First-principles data

Task: estimate the WC result for LiAgPbSnS2Se2 (P1) (remark: doubtful: it includes the strain energy of another functional's geometry).
Answer: enthalpy of mixing ΔH_mix from the C2 end members Li₂PbSnS₂Se₂ and Ag₂PbSnS₂Se₂ 8.379 meV per atom